Calculated properties

- amorphous InGaZnO4 of low density (5.24 g/cm³), O atom (bonded to 2 In and 1 Zn; 3.81 Å from the defect) at interstitial H (charge +1; as a hydroxyl; nearest metals Ga at 2.5 Å, Ga at 2.6 Å, Zn at 2.6 Å, In at 2.7 Å and Ga at 2.9 Å): HSE06 on r2SCAN geometries (remark: such values missed their lab check; a learned potential made the glass) ¹⁷O quadrupolar coupling constant C_Q 4.31 MHz
- the aqueous reaction H2O + Hf(NH2)3(NHHf(NH2)3) → Hf(NH2)4 + Hf(OH)(NH2)3, undissociated molecules at 1 mol/L in pure water, no explicit solvent: r2SCAN-D4/SMD//B3LYP-D4 (remark: checked against only a few measurements) Δ<sub>r</sub>G(25 °C) -62.8 kJ mol⁻¹
- a-SiO<sub>2</sub> with an OH site density of 4.1 sites/nm², reaction FC6H4NH2 → C6H5FN* + H* (by N-H scission, opening one of the surface's Si-O bonds), 1.45 nm² cell, gas at 10 Pa: transition-state theory on rev-vdW-DF2//r2SCAN+rVV10 (remark: this method missed its lab check on sticking probabilities; one patch of a glass that a learned potential made; the slab has a lower form; with estimated vibrations) log10 of the surface reaction rate constant relative to the adsorbed state, k in s⁻¹, T = 250 °C -4.5
- a-Si<sub>3</sub>N<sub>4</sub> with 4.3 NH<sub>2</sub>/nm² and 4.3 NH/nm², reaction [C7H5O2]* + HfCl4 → Cl* + [C7H5O2]HfCl3 at a full inhibitor layer of benzoic acid (bound by PhCOOH + NH2* → C7H5O2* + NH3; 4.3 per nm²), 1.16 nm² cell, gas at 10 Pa: transition-state theory on rev-vdW-DF2//r2SCAN+rVV10 (remark: not checked against measurements; a higher saddle may lie on the way; its edge-sharing tetrahedra may be unusually reactive; one patch of a glass that a learned potential made; the slab has a lower form; with estimated vibrations) Arrhenius activation energy of the reaction from the adsorbed state at 250 °C 2.81 eV, log10 of the surface reaction rate constant relative to the adsorbed state, k in s⁻¹, T = 250 °C -16.3, log10(k<sub>rev</sub>/s⁻¹) at 250 °C -3.8, log10 of the reaction probability per impingement at T = 250 °C -30.7
- zinc-blende GeSi (space group F-43m), Se on Ge's site, ordered model, charge +2, no free-carrier scattering: PBEsol (partly with r2SCAN force constants) + T-matrix and Boltzmann transport (remark: the same calculation in r2SCAN missed its lab check on dopants that give free carriers; from a small supercell, whose images affect the defect strongly; the real, disordered material conducts heat much less well) concentration of defects at which the phonon thermal conductivity at 300 K falls by 10% 3.5e+19 per cm³, concentration of defects at which the phonon thermal conductivity at 300 K falls by 50% 4.6e+20 per cm³
- aqueous oxidation of the Si-H bond of Si-H at a corner of a ten-atom cage cut from silicon and capped with H, as on a (111) face (a cluster model of silicon) by peracetic acid, 3 further explicit waters, etchant at 1 mol/L, one-step oxidation: LC-ωPBE-D3(BJ)/SMD//B3LYP-D4 (remark: this method missed its lab check) ΔG of the reactant complex vs. separated reactants (25 °C) 19.4 kJ mol⁻¹, free energy of activation relative to isolated reactants at 25 °C for silicon–oxygen and hydrogen–oxygen bond formation with silicon–hydrogen and oxygen–oxygen bond cleavage and transfer of 4 H 156.8 kJ mol⁻¹, Gibbs energy ΔG of the post-reactive complex relative to the reactants at infinite separation (25 °C) -382.0 kJ mol⁻¹
- amorphous gallium zinc oxide with an atomic Ga:Zn ratio of 1:1, O atom (neighbours Ga at 1.83 Å (which has 4 O), Ga at 1.87 Å (3 O), Zn at 2.04 Å (4 O); 3.02 Å from the defect) at an O vacancy (charge +1; the missing O was bonded to 3 Ga; nearest metals Ga at 1.9 Å, Ga at 2.3 Å, Zn at 2.8 Å, Ga at 3.0 Å and Zn at 3.4 Å): HSE06 on r2SCAN geometries (remark: not checked against measurements; a learned potential made the glass; this form is never the stable one in HSE06) one-third of the trace of the ¹⁷O hyperfine tensor -85.0 MHz, smallest-magnitude ¹⁷O A-tensor principal component -75.0 MHz, ¹⁷O hyperfine principal value (intermediate in magnitude) -75.0 MHz, ¹⁷O hyperfine coupling A<sub>zz</sub> (largest-magnitude principal value) -106 MHz
- a-HfO<sub>2</sub> with an OH site density of 6.7 sites/nm², reaction Hf(NMe2)4 → HfC8H24N4(H)* (in which the surface's O-H bond parts, with what it took from the surface in brackets; Hf(NMe2)4 = tetrakis(dimethylamido)hafnium) at a full inhibitor layer of trimethoxy(phenyl)silane (bound by SiPh(OMe)3 + H* → SiC8H11O2* + CH4O; 2.5 per nm²), 1.19 nm² cell: r2SCAN+rVV10 (remark: a surface atom is drawn up, over an unknown barrier; an unconfirmed saddle; one patch of a glass that a learned potential made) d(N–H) of the reacting pair at the TS 1.27 angstrom, d(O–H) of the reacting pair at the TS 1.28 angstrom
- reaction Ru(cod)(CO)3* → Ru(cyclo[CCH2CH2CHCHCH2CH2CH])(CO)3* + H* on Ru(0001), cod: 1,5-cyclooctadiene: harmonic transition-state theory on rev-vdW-DF2 (remark: this method missed its lab check on barriers) log10 of the reactive sticking probability at 300 °C 0.0
- Mo(110) with a terrace I coverage of 3.6 nm⁻², etch step *MoI + *I → MoI2(g) (the Mo is an adatom, and takes I from the terrace), 1.12 nm² cell: rev-vdW-DF2//r2SCAN+rVV10 (remark: not checked against measurements; other bonds change too) reaction barrier 0.29 eV, reverse activation energy from the adsorbed products 0.27 eV
- single Ru adatom on a free-standing h-BN monolayer containing a single N vacancy: rev-vdW-DF2 on r2SCAN+rVV10 geometries (remark: the same calculation in r2SCAN+rVV10 missed its lab check) binding energy at the most stable site, relative to the free atom (positive = bound) 6.46 eV, saddle-point energy for permeation relative to the free atom -2.56 eV, energy at the most stable site relative to an adatom on the pristine sheet -5.31 eV, E<sub>TS</sub> for penetration vs. adatom on the pristine sheet -1.41 eV
- adsorbate-free CoSi<sub>2</sub>(111) cut to expose an intact Si-Co-Si sandwich layer, Ga atom (in C4H10Ga; bonded to 2 C, and to Co and Si of the surface) of reacted GaEt3 (split into C4H10Ga (on Co and Si) and C2H5 (on Si)), coverage 0.91 per nm²: PBEsol ΔSCF on r2SCAN+rVV10 geometries (remark: its lab check passed, but had no case like this; its calibration, in a metal, may not carry over; other products may be lower) E<sub>B</sub>(Ga 2p3/2) (E<sub>F</sub> = 0, calibrated to one experimental line) 1115.86 eV
- gas-phase dissociation FeCpEt(CO) → FeCp(CO) + C2H5: B2GP-PLYP-D3(BJ)//ωB97X-D3(BJ) (remark: not checked against measurements; the double hybrid and the other functionals disagree; a ground state's spin is unsure; spin-contaminated) bond dissociation energy at 0 K 2.59 eV
- one Ti atom on a free-standing trigonal-prismatic (1H) WS<sub>2</sub> monolayer lacking one S atom in the upper face and the S atom directly beneath it, at the transition state for passing through: r2SCAN+rVV10 sheet deformation energy 5.84 eV
- clean a-Al<sub>2</sub>O<sub>3</sub> slab, surface O atom (bonded to 2 Al, and to Hf of the adsorbate; 0.2 Å above the adsorbate-free surface's top heavy atom; one of 2 alike) beside intact adsorbed HfCl4, coverage 0.90 per nm²: r2SCAN ΔSCF on r2SCAN+rVV10 geometries (remark: its lab check passed, but had no case like this; one small patch, and a learned potential made the glass; at best metastable, as a reacted form is lower) O 1s core-electron binding energy (CEBE) from the adsorbate-free substrate's vacuum level on a scale anchored to one measured line 536.77 eV, O 1s chemical shift referenced to the substrate's own O 1s line -0.10 eV, ΔBE_initial(O 1s) vs. substrate peak 0.21 eV, final-state term of ΔE<sub>B</sub>(O 1s) relative to the substrate peak -0.31 eV
- 6-atom W cluster on TiN(111) terminated by a complete NH layer at the positions of the next N layer: r2SCAN+rVV10 (remark: an idealized termination; this method missed its lab check; reactions weren't searched for, so a lower one may exist) energy difference E(surface bonds broken) − E(lowest intact form) -2.12 eV
- CsCl-type NiAl Σ3 (112)[1-10] symmetric tilt boundary with Si replacing Al, 2.49 solute atoms per nm²: PBEsol + Landauer transport (remark: the same calculation in r2SCAN missed its lab check on pure metals' clean boundaries; may not be converged) change in specific resistance relative to the clean grain boundary 0.040 fΩ m², RA product 0.321 fΩ m², mean electron reflectance 25.2 %, conductance per area from the Landauer formula 0.7853 ×10¹⁵ S/m²
- (CH3)2AlCl adsorbed on unterminated AlN(10-10), coverage 1.08 per nm², intact: rev-vdW-DF2//r2SCAN+rVV10 (remark: not checked against measurements; at best metastable, as a reacted form is lower in r2SCAN+rVV10) E<sub>ad</sub> with ½ E([AlMe2Cl]2) as the gas-phase reference -2.49 eV
- amorphous In-Ga-Zn oxide (In:Ga:Zn = 4:1:1), In atom (with a share of the trapped electrons; neighbours O at 2.12, 2.17, 2.17, 2.33 and 2.47 Å; nearest metal In at 3.16 Å; 2.07 Å from the defect) at an O vacancy (charge 0; the missing O was bonded to 3 In and 1 Zn; nearest metals In at 1.7 Å, In at 2.1 Å, Zn at 2.3 Å, In at 2.4 Å and Zn at 3.3 Å): r²SCAN (remark: such values missed their lab check, which had only other elements; a learned potential made the glass; it may ionize in a larger cell) C_Q(¹¹⁵In) 256 MHz, quadrupolar asymmetry 0.63
- BH<sub>3</sub> adsorbed on hydroxylated m-ZrO<sub>2</sub>(-111), 4.5 bridging OH nm⁻², coverage 0.75 per nm², intact: r2SCAN+rVV10 (remark: a bond of the surface opens) Q<sub>Bader</sub>(adsorbate), net 0.05 e, vacuum energy level shift on adsorption 0.11 eV
- CF<sub>2</sub>I⁻ formation by electron attachment to gas-phase CF<sub>2</sub>ClI with loss of a neutral chlorine atom: r2SCAN-D4//ωB97X-D3(BJ) (remark: not checked against measurements) thermodynamic threshold (T = 0 K) 0.93 eV
- clean Rh(111), N atom (in N2; bonded to N) of reacted N2O (split into N2 (on Rh) and O (on Rh)), coverage 1.01 per nm²: RPBE ΔSCF on r2SCAN+rVV10 geometries (remark: other products may be lower) E<sub>B</sub>(N 1s) (E<sub>F</sub> = 0, calibrated to one experimental line) 398.83 eV
- adsorbate-free Si(001)-(2×1), reaction SiH3CH3(g) → SiH2CH3* + H* (dissociative adsorption) at the two atoms of one dimer (bare Si and bare Si), 2.36 nm² cell: r2SCAN+rVV10 (remark: this method missed its lab check on barriers) surface reaction barrier from the adsorbed reactant, E<sub>act</sub> 0.33 eV, ΔE‡ measured from the infinitely separated reactants -0.28 eV, reverse activation energy 2.06 eV, overall kinetic barrier (largest cumulative energy climb between any state and a later one) 0.33 eV
- gas-phase reaction SiH3OC(CF3)(CHC(CF3)(O)) → SiHOC(CF3)(CHC(CF3)(O)) + H2: r2SCAN-D4//PBE0-D3(BJ) (remark: not checked against measurements; a ground state's spin is unsure) ΔH_298K of reaction 116.1 kJ mol⁻¹
- gaseous SnBr3, name: tin tribromide: binary-encounter-Bethe (BEB) theory on Hartree-Fock orbitals with an ωB97M-V threshold (remark: not checked against measurements) peak electron-impact total ionization cross section (TICS) 15.2 Å², electron ionization (EI) cross-section peak energy 60 eV
- a free-standing (111) film of 5 cation layers cut from cubic (fluorite, Fm-3m) CeO2, with 5 H2O taken up on each face per 51 Å² cell: r2SCAN+rVV10 (remark: not checked against measurements) mean surface M–(μ_3-OH) distance 2.53 angstrom, average net charge from Bader analysis of surface OH attached to 3 metal centers -0.68 e, average Bader charge of surface H<sub>2</sub>O not bonded to any cation -0.03 e, mean cation–H<sub>2</sub>O bond distance for 1-fold coordinated H<sub>2</sub>O at the surface 2.66 angstrom, mean Bader charge q<sub>B</sub> of surface H<sub>2</sub>O ligands bound to 1 metal centre -0.01 e
- H<sub>3</sub>PO<sub>4</sub>-induced Si–C bond scission in Si(OH)<sub>3</sub>–CH<sub>3</sub> (low-k OSG cluster model) in water, 3 further explicit waters, etchant at 1 mol/L, dissociative path: r2SCAN-D4/SMD//B3LYP-D4 (remark: this method missed its lab check) ΔG of the reactant complex vs. separated reactants (25 °C) 8.6 kJ mol⁻¹, Gibbs energy of the first transition state relative to the separated reactants (Si-C breaks and 2 H transfers, 25 °C) 148.5 kJ/mol, ΔG(separated reactants → intermediate) for bond cleavage without replacement at 25 °C 124.9 kJ mol⁻¹, G<sub>rel</sub> of TS2 (Si–O forming, 4 × H transfer, 25 °C, zero at isolated reactants) 137.4 kJ mol⁻¹, Gibbs energy ΔG of the post-reactive complex relative to the reactants at infinite separation (25 °C) -79.0 kJ mol⁻¹
- interface between Si<sub>4</sub>O<sub>5</sub>N<sub>2</sub> and Si(001), Si dangling bond (backed by three Si, a model of the Pb1 centre) near the interface, 1.0 Å into the Si from interface 2, total charge 0, reaction: Si-H → bare Si + H on a nearby anion: r²SCAN (remark: one path at one site in one model; the end is hardly a minimum; the same calculation in HSE06 missed its lab check) reverse activation energy 0.01 eV, E<sub>FS</sub> − E<sub>IS</sub> 1.90 eV
- Mo<sub>3</sub>Si (space group Pm-3n, No. 223), Mo randomly substituted for Si, 12.0 per 100 lattice sites, or 48% of the Si sites, atoms at rest, averaged over directions: r2SCAN + Kubo-Greenwood on PBEsol geometries (remark: not checked against measurements) residual (zero-temperature) resistivity 71.2 μΩ·cm, specific residual resistivity of the defects ρ<sub>0</sub>/c 5.9 μΩ cm per % of sites